| crystal | system | functional | remark | result |
|---|---|---|---|---|
| *CH3CC → *CH2CC + *H on the Hf/N-terminated HfN(100) facet | - | harmonic transition-state theory on RPBE//rev-vdW-DF2 | - | base-10 logarithm of the forward reaction rate constant in s⁻¹ at 200 °C 0.1; base-10 logarithm of the forward reaction rate constant in s⁻¹ at 300 °C 2.2; base-10 logarithm of the forward reaction rate constant in s⁻¹ at 400 °C 3.7; log10 of the reverse rate coefficient in s⁻¹ per surface site at 300 °C, for unit coverages of the reacting species 1.3 |
| scission of surface-bound SiIOCH(CH3)2 into surface-bound CH3CH(CH3)O and SiI on the Si/Ti termination of Ti5Si3(0001) | - | harmonic transition-state theory on rev-vdW-DF2 | this method missed its lab check on barriers; the program warned about an electronic state; the barrier may be too low, as DFT didn't follow the whole path | base-10 logarithm of the forward reaction rate constant in s⁻¹ at 200 °C 7.6; base-10 logarithm of the forward reaction rate constant in s⁻¹ at 300 °C 8.6; base-10 logarithm of the forward reaction rate constant in s⁻¹ at 400 °C 9.2; log10 of the reverse rate coefficient in s⁻¹ per surface site at 300 °C, for unit coverages of the reacting species 1.6 |
| MoOBr* → MoBr* + O* on the Si-terminated (10-11) surface of hexagonal MoSi2 | - | harmonic transition-state theory on optB88-vdW//rev-vdW-DF2 | the same calculation in rev-vdW-DF2 missed its lab check on barriers | base-10 logarithm of the forward reaction rate constant in s⁻¹ at 200 °C 8.6; base-10 logarithm of the forward reaction rate constant in s⁻¹ at 300 °C 9.4; base-10 logarithm of the forward reaction rate constant in s⁻¹ at 400 °C 9.9; log10 of the reverse rate coefficient in s⁻¹ per surface site at 300 °C, for unit coverages of the reacting species 10.0 |
| reaction iPr-amd* → CH3CH(CH3)NCCH3* + CH3CH(CH3)N* on Co/Si-terminated CoSi2(110) | iPr-amd: N,N'-diisopropylacetamidinate | harmonic transition-state theory on RPBE//rev-vdW-DF2 | - | base-10 logarithm of the forward reaction rate constant in s⁻¹ at 200 °C 3.5; base-10 logarithm of the forward reaction rate constant in s⁻¹ at 300 °C 5.1; base-10 logarithm of the forward reaction rate constant in s⁻¹ at 400 °C 6.2; log10 of the reverse rate coefficient in s⁻¹ per surface site at 300 °C, for unit coverages of the reacting species -5.9 |
| reaction ZrI* → Zr* + I* on Al-terminated D023-ZrAl3(110) | - | harmonic transition-state theory on r2SCAN+rVV10//rev-vdW-DF2 | the same calculation in rev-vdW-DF2 missed its lab check on barriers | base-10 logarithm of the forward reaction rate constant in s⁻¹ at 200 °C 1.4; base-10 logarithm of the forward reaction rate constant in s⁻¹ at 300 °C 3.3; base-10 logarithm of the forward reaction rate constant in s⁻¹ at 400 °C 4.6; log10 of the reverse rate coefficient in s⁻¹ per surface site at 300 °C, for unit coverages of the reacting species 8.9 |
| loss of one H atom from adsorbed CH2NH to the surface, forming CHNH* and H*, on Al-terminated Ni2Al3(10-11) | - | harmonic transition-state theory on rev-vdW-DF2 | this method missed its lab check on barriers | base-10 logarithm of the forward reaction rate constant in s⁻¹ at 200 °C 6.4; base-10 logarithm of the forward reaction rate constant in s⁻¹ at 300 °C 7.6; base-10 logarithm of the forward reaction rate constant in s⁻¹ at 400 °C 8.5; log10 of the reverse rate coefficient in s⁻¹ per surface site at 300 °C, for unit coverages of the reacting species 5.6; log10 of the reaction probability per gas-surface collision at 300 °C 0.0 |
| dissociation step Co(CO)3(NO)(ad) → Co(CO)2(NO)(ad) + CO(ad) on Al/Co-terminated CoAl(110) precovered with 17.6 × 10¹⁴ Co atoms/cm² | slab cell with a surface area of 0.91 nm² | harmonic transition-state theory on rev-vdW-DF2 | this method missed its lab check on clean surfaces' barriers; it may split as it lands; only an estimate, as no saddle converged; may be too fast, as any rise to the separated fragments isn't counted; further bonds break past the saddle | base-10 logarithm of the forward reaction rate constant in s⁻¹ at 200 °C 9.9; base-10 logarithm of the forward reaction rate constant in s⁻¹ at 300 °C 10.4; base-10 logarithm of the forward reaction rate constant in s⁻¹ at 400 °C 10.7 |
| *MoO2Br2 → *MoO2Br + *Br on C2H5*-precovered Mo(110), 3.6 C2H5* nm⁻² | slab cell with a surface area of 1.12 nm² | harmonic transition-state theory on r2SCAN+rVV10//rev-vdW-DF2 | the same calculation in rev-vdW-DF2 missed its lab check on clean surfaces' barriers; the layer rearranges into a higher form than its reference, and a lower one may exist; the saddle has no imaginary mode on a rigid slab; may be too fast, as any rise to the separated fragments isn't counted | base-10 logarithm of the forward reaction rate constant in s⁻¹ at 200 °C 8.0; base-10 logarithm of the forward reaction rate constant in s⁻¹ at 300 °C 8.9; base-10 logarithm of the forward reaction rate constant in s⁻¹ at 400 °C 9.5 |